First-principles data

Q: What does DFT (LDA) give for Zn and Ta co-doped wurtzite GaN (4.17% and 2.08% of cation sites, respectively) (zero stress, single Ga$_{45}$Zn$_{2}$TaN$_{48}$ SQS, homogeneous polarization switching via the nonpolar h-BN-like phase) (remark: the same calculation in r2SCAN+rVV10 missed its lab check; real films switch at far lower fields)?
A: The intrinsic coercive field for forward switching, from the steepest slope of the energy path is 36.9 MV/cm and the intrinsic coercive field from the maximum slope of the switching path, backward is 37.0 MV/cm.

Task: estimate the DFT (PBEsol) result for Ca and Ta co-doped wurtzite GaN (8.33% and 4.17% of cation sites, respectively) (zero stress, single Ga$_{42}$Ca$_{4}$Ta$_{2}$N$_{48}$ SQS, homogeneous polarization switching via the nonpolar h-BN-like phase) (remark: the same calculation in r2SCAN+rVV10 missed its lab check; real films switch at far lower fields).
Answer: intrinsic coercive field for forward switching, from the steepest slope of the energy path 31.5 MV/cm and intrinsic coercive field from the maximum slope of the switching path, backward 32.4 MV/cm

Task: estimate the r2SCAN+rVV10 result for B4 Ga$_{0.75}$Sc$_{0.25}$N with 4.17% cation deficiency and 4.17% nitrogen deficiency in the form of charge-compensating vacancies (zero stress, single Ga$_{34}$Sc$_{12}$N$_{46}$ SQS, homogeneous polarization switching via the nonpolar h-BN-like phase) (remark: this method missed its lab check; includes an atom's hop to another site; real films switch at far lower fields).
Answer: intrinsic coercive field for forward switching, from the steepest slope of the energy path 31.5 MV/cm and intrinsic coercive field from the maximum slope of the switching path, backward 31.3 MV/cm

Q: What does DFT (r2SCAN) give for w-AlN:Er with Er at 8.33% of cation sites (zero stress, single Al$_{44}$Er$_{4}$N$_{48}$ SQS, homogeneous polarization switching via the nonpolar h-BN-like phase) (remark: the same calculation in r2SCAN+rVV10 missed its lab check; real films switch at far lower fields)?
A: The intrinsic coercive field for forward switching, from the steepest slope of the energy path is 29.8 MV/cm and the intrinsic coercive field from the maximum slope of the switching path, backward is 29.2 MV/cm.

Q: What does DFT (r2SCAN) give for polar o-phase HfO$_{2}$ with Ce on 12.5% of cation sites, the dopants occupying neighbouring cation planes one after another, perpendicular to the Pca2_1 c axis (no applied stress, Hf$_{28}$Ce$_{4}$O$_{64}$ supercell, polarization reversed uniformly by way of the tetragonal phase) (remark: the same calculation in r2SCAN+rVV10 missed its lab check; real films switch at far lower fields)?
A: The intrinsic coercive field for forward switching, from the steepest slope of the energy path is 13.1 MV/cm and the intrinsic coercive field from the maximum slope of the switching path, backward is 13.1 MV/cm.

Q: What does DFT (r2SCAN) give for the polar o-phase of HfO$_{2}$ (Pca2₁) (film orientation (011), biaxial strain +1%, switching mode uniform, path with polar and spacer layers exchanged) (remark: the same calculation in r2SCAN+rVV10 missed its lab check; real films switch at far lower fields)?
A: The intrinsic coercive field for forward switching, from the steepest slope of the energy path is 17.4 MV/cm and the intrinsic coercive field from the maximum slope of the switching path, backward is 17.3 MV/cm.

Task: estimate the DFT (r2SCAN) result for polar orthorhombic HfO$_{2}$ (space group 29) with cation-site Ba at 3.12% and compensating O vacancies on 1.56% of the O sublattice (film orientation (001), biaxial strain +1%, one Hf$_{31}$BaO$_{63}$ SQS, switching path: uniform, via Pbcm, oxygen through the cation planes) (remark: the same calculation in r2SCAN+rVV10 missed its lab check; real films switch at far lower fields).
Answer: intrinsic coercive field for forward switching, from the steepest slope of the energy path 20.0 MV/cm and intrinsic coercive field from the maximum slope of the switching path, backward 18.7 MV/cm

Q: What does DFT (LDA) give for wurtzite-type AlN containing Zr at 6.25% of cation sites and charge-balancing cation vacancies at 2.08% of cation sites (zero stress, single Al$_{44}$Zr$_{3}$N$_{48}$ SQS, homogeneous polarization switching via the nonpolar h-BN-like phase) (remark: the same calculation in r2SCAN+rVV10 missed its lab check; real films switch at far lower fields)?
A: The intrinsic coercive field for forward switching, from the steepest slope of the energy path is 20.2 MV/cm and the intrinsic coercive field from the maximum slope of the switching path, backward is 20.2 MV/cm.

Task: estimate the DFT (LDA) result for polar orthorhombic HfO$_{2}$ (space group 29) with cation-site Ca at 3.12% and compensating O vacancies on 1.56% of the O sublattice ((111) film with ε$_{xx}$ = ε$_{yy}$ = +2% in the film plane, one Hf$_{31}$CaO$_{63}$ SQS supercell, homogeneous reversal, former spacer layers carrying the polarization afterwards and former polar layers acting as spacers) (remark: the same calculation in r2SCAN+rVV10 missed its lab check; another path to the same state is lower; real films switch at far lower fields).
Answer: intrinsic coercive field for forward switching, from the steepest slope of the energy path 17.3 MV/cm and intrinsic coercive field from the maximum slope of the switching path, backward 13.7 MV/cm

Task: estimate the DFT (PBEsol) result for w-GaN:Lu with Lu at 50% of cation sites (zero stress, single Ga$_{24}$Lu$_{24}$N$_{48}$ SQS, homogeneous polarization switching via the nonpolar h-BN-like phase) (remark: the same calculation in r2SCAN+rVV10 missed its lab check; real films switch at far lower fields).
Answer: intrinsic coercive field for forward switching, from the steepest slope of the energy path 11.1 MV/cm and intrinsic coercive field from the maximum slope of the switching path, backward 11.0 MV/cm

Task: estimate the r2SCAN+rVV10 result for Y–Si co-doped polar o-phase HfO$_{2}$ (Pca2_1) with Y on 6.25% and Si on 3.12% of cation sites, compensated by vacancies on 1.56% of O sites (cell relaxed to zero stress, single Hf$_{29}$Y$_{2}$SiO$_{63}$ SQS, all units switched together via the tetragonal structure) (remark: this method missed its lab check; real films switch at far lower fields).
Answer: intrinsic coercive field for forward switching, from the steepest slope of the energy path 11.4 MV/cm and intrinsic coercive field from the maximum slope of the switching path, backward 7.9 MV/cm

Q: What does DFT (r2SCAN) give for polar orthorhombic ZrO$_{2}$ (space group 29) with cation-site Ca at 3.12% and compensating O vacancies on 1.56% of the O sublattice (cell relaxed to zero stress, single Zr$_{31}$CaO$_{63}$ SQS, all units switched together via the tetragonal structure) (remark: the same calculation in r2SCAN+rVV10 missed its lab check; real films switch at far lower fields)?
A: The intrinsic coercive field for forward switching, from the steepest slope of the energy path is 7.7 MV/cm and the intrinsic coercive field from the maximum slope of the switching path, backward is 5.8 MV/cm.